First-principles data

Formula & Symmetry & System & Functional & Remark & Result & measured \\
\hline
InGaNAs & R3m & - & PBE+D3(BJ) & - & V/N 19.1 Å³ per atom & - \\
cubic BaTiO3 & Pm-3m & +2% uniaxial strain along [001], other dimensions held & DFT (LDA) & - & strain energy E$_s$ 4.624 meV per atom; uniaxial stress (+ tensile, − compressive) 6.224 GPa & - \\
Ti$_3$TaSi$_4$ & Pmmm & - & DFT (LDA) & - & calculated E$_{gap}$ 0.00 eV & - \\
Nb$_2$WMoO$_8$ & C2/m & - & DFT (PBE) & - & density 7.065 g/cm³; avg. NN distance r$_{NN}$ 2.007 Å; a 9.937 Å; b 5.647 Å; unit cell dimension c 4.973 Å; lattice parameter β (conventional cell) 90.34 deg & - \\
Mg$_2$HgIn$_2$Pb & Pm & - & DFT (PBEsol) & - & ΔH$_f$ -0.09 eV per atom & - \\
Mn$_3$Ta$_2$O$_8$ & C2/c & - & PBE+U & - & maximum spin magnetic moment on a single atom 4.580 μB & - \\
In$_4$PAs$_2$Sb & Pm & -0.75% biaxial strain in the (001) plane & DFT (PBEsol) & - & largest P–ligand distance in the first coordination shell 2.603 Å; lattice strain perpendicular to the (001) planes 0.485 % & - \\
defect chalcopyrite HgGa2Se4 & I-4 & +1.5% uniaxial strain along [001] & DFT (PBEsol) & - & a 5.694 Å; unit cell dimension c 10.97 Å; density 6.121 g/cm³; avg. NN distance r$_{NN}$ 2.459 Å; shortest center-to-vertex distance in the Ga coordination polyhedron 2.426 Å; largest Ga–ligand distance in the first coordination shell 2.434 Å & unstrained HgGa2Se4 (defect chalcopyrite, I-4): a = 5.715, c = 10.78 Å (298 K), density 6.18 g/cm³ \\
YPtBi & F-43m & -4.5% biaxial strain in the (111) plane & revPBE & - & strain energy E$_s$ 55.36 meV per atom; average in-plane stress (tensile positive) -7.726 GPa & - \\
WTeMo$_2$O$_{12}$ & I4mm & - & HSE06@PBE & - & calculated E$_{gap}$ 2.72 eV & - \\
PdNiTe4 & P2/m & - & LDA (VWN) & - & near-Fermi-level density of states (DOS, window half-width ≈ 0.2 eV) 0.485 states/eV per atom & - \\
K$_2$Sb$_2$Al$_2$O$_7$ & P-3m1 & +3.6% shear strain between [1-100] and [0001] & r²SCAN+D3(BJ)-ATM & - & strain energy E$_s$ 0.926 meV per atom; shear stress σ$_s$ 0.492 GPa & - \\
MnS & R-3m & +0.8% biaxial strain in the (0001) plane & DFT (PBE) & - & maximum spin magnetic moment on a single atom 4.091 μB & unstrained MnS (α, Fm-3m): ordered moment 5 μB (for Mn, 4.2 K) \\
vacancy-ordered double perovskite Cs$_2$TeCl$_6$ & - & - & DFT (PBEsol) & - & directionally averaged hole effective mass (harmonic mean) 2.103 m0 & - \\
Ba$_3$Au$_2$ & R-3 & +1% biaxial strain in the (0001) plane & CHGNet 0.3.0 (machine-learned potential) & - & strain energy E$_s$ 0.624 meV per atom; average in-plane stress (tensile positive) 0.266 GPa & - \\
TiSiO$_4$ & Cmmm & - & CHGNet 0.3.0 (machine-learned potential) & without LO-TO splitting & highest Γ-point phonon frequency 853 1/cm & - \\